Computed values

With HSE06 band edges on the r2SCAN+rVV10 line-up, we obtain for FE BaTiO3 (tetragonal, P4mm, (001) orientation) between the O-terminated (110) faces of two RuO2 electrodes shorted together (11 cation planes thick, ending in BaO, rutile RuO2 strained to fit the film, single domain) (remark: this method missed its lab check; an interface reacted; sensitive to spin) an EC − EF at the interface that the polarisation points away from of 1.22 eV, a φBn at the interface where P points from the film into the electrode of 1.18 eV, a p-type Schottky barrier with polarisation pointing away from the interface of 2.09 eV and a p-type Schottky barrier with polarisation pointing towards the interface of 2.13 eV. Calculations on the reaction HI* + O* → OH* + I* on Al-terminated γ-TiAl(110) with harmonic transition-state theory on optB88-vdW//rev-vdW-DF2 (remark: the same calculation in rev-vdW-DF2 missed its lab check on barriers; a lower minimum than the products' lies just after the saddle) yield a log10 kb (s⁻¹ per site, unit coverages) at 300 °C of 9.8. Calculations on a calcium atom occupying a hafnium lattice site in monoclinic HfO2 (most stable configuration of each charge state) with r²SCAN (remark: not checked against measurements) yield a relaxation volume in charge state -2 with the Fermi level at the valence band maximum of 9.7 Å³, a defect relaxation volume in charge state -2 at EF = E_CBM of 8.0 Å³, a dΔE_f/dε for (001) in-plane biaxial strain (positive in tension), q = -2, εF = 0 at the VBM of -206 meV/% and a dE_f/dε (uniaxial stress ∥ [100], tensile ε > 0, q = -2, EF = E_VBM) of -129 meV/%. Calculations on an In atom (with a share of the trapped electrons; neighbours O at 2.10, 2.17, 2.31 and 2.33 Å; nearest metal Zn at 2.57 Å; 1.66 Å from the defect) at an O vacancy (charge 0; the missing O was bonded to 3 In and 1 Zn; nearest metals In at 1.7 Å, Zn at 1.7 Å, In at 2.3 Å, In at 2.6 Å and Ga at 3.6 Å) in amorphous InGaZnO4 with LAK ΔSCF on r2SCAN geometries (remark: not checked against measurements; a learned potential made the glass) yield an EB(In 3d) − ⟨EB(In 3d, defect-free film)⟩ of -0.33 eV. With r2SCAN+rVV10, we obtain for MoO2Cl2 adsorbed on a full inhibitor layer of 1,3-dimethylimidazol-2-ylidene (bound by IMe → C5H7N2* + ½ H2; 3.4 per nm²) on clean TiN(100) (supercell area of 1.78 nm²) (remark: not checked against measurements; its electronic state is in doubt) a molecular ΔE_ads (negative for binding) of -3.72 eV. With GGA-PBEsol, we obtain for the band of the bend of NH bonded to Mo and Si (the lower in wavenumber of 2 such; one mode per cell) at the reacting site after the step N-H* + MoO2Cl2 → N-MoO2Cl* + HCl on Si(100)-(2×1) surface made up of H–Si–Si–NH2 dimers with all NH2 groups on one side of the row (simulation cell of 1.2 nm²) (remark: not checked against measurements; the product may have lower forms) an IR intensity per cell with the field normal to the surface of 0.3 km/mol. Calculations on one Kr atom in a-SiO2 (normal density, bond-switching model) (single-cell bottleneck in a ring containing 7 silicon and 7 oxygen atoms, center-to-nearest-atom distance 2.22 Å in the pristine glass, closest approach 2.69 Å between Kr and O) with r2SCAN+rVV10 (remark: the glass is a bond-switching model) yield a site-to-site jump distance across the barrier of 5.6 angstrom, a largest net atomic displacement in the glass network on barrier crossing of 0.2 angstrom, a barrier height of that single hop above the higher of its two minima, at coarser numerical settings of 1.98 eV and an energy barrier for that single jump from its lower-energy side at coarser settings of 2.34 eV. With HSE06, we obtain for polar orthorhombic (Pca21) HfO2 with Y on 12.5% of the cation sites, Ce on 6.25% of the cation sites and compensating vacancies on 3.12% of the O sites (stress-free, one quasi-random Hf26Y4Ce2O62 cell, single domain, axis 1 the long one and 3 along the polarization as counted from fluorite) (remark: not checked against measurements; the polar phase is strongly distorted) a second-order elastic constant C44 of 64 GPa, a second-order elastic constant C55 of 60 GPa and a second-order elastic constant C66 of 60 GPa. Calculations on the gas-phase reaction Ta(OMe)5 + H2O → Ta(OH)(OMe)4 + MeOH with CCSD(T)//PBE0-D3(BJ) (remark: not checked against measurements; the saddle lies below the separated products; the reactants first form a complex; the barrier from the reactants' complex may be much higher) yield a single-step enthalpy of the transition state relative to separated reactants at 298 K of -20.7 kJ mol⁻¹. With r²SCAN, we obtain for Hf0.5Zr0.5O2:Ni (Pca2₁, 6.25% cation-site substitution, 3.12% of O sites vacant for charge balance) (stress-free, single Hf15Zr15Ni2O62 special quasirandom structure, collective polarization reversal through the Pbcm intermediate with oxygen crossing the cation planes) (remark: not checked against measurements) a transition-state energy for polarization switching, relative to the initial polar state of 174.2 meV per formula unit, an energy difference between the reversed and initial states at fixed dopant positions of 26.1 meV per formula unit and a Ps = ΔP/2 along the c axis of 70.7 μC cm⁻². Calculations on AlN(10-10), with one OH on each top Al and one H on each top N, after adsorbing 6.5 HCl per nm² (cell area 0.93 nm²) with HSE06//r2SCAN+rVV10 (remark: a rebuilt layer, which a real surface needn't reach; the starting surface has a lower form) yield a HOMO level of the slab's upper half relative to vacuum of -7.24 eV and a CBM of the slab's upper half vs. vacuum of -1.84 eV. Experimentally, ZrSi2 (Cmcm) has a formation enthalpy of -159 kJ/mol (298 K). With optB88-vdW//rev-vdW-DF2, we obtain for orthorhombic ZrSi2 (space group Cmcm) a formation energy of -0.58 eV atom⁻¹.